Computed values

[HSE06] Ca3P3N7 in P2/c: computed Eg^dir = 4.77 eV, computed E_gap with SO coupling = 4.60 eV